DFT results

Q: What does LAK on r²SCAN geometries give for a Ga atom (bonded to 4 O; 2.46 Å from the defect) at an O vacancy (charge 0; the missing O was bonded to 1 In and 2 Ga; nearest metals In at 1.6 Å, Ga at 1.6 Å, Ga at 2.5 Å, Ga at 3.3 Å and Ga at 3.6 Å) in low-density non-crystalline InGaZnO4 (mass density 4.75 g/cm³) (remark: such values missed their lab check; a learned potential made the glass; includes a lasting rearrangement of the glass)?
A: The ⁷¹Ga C_Q is 29.6 MHz.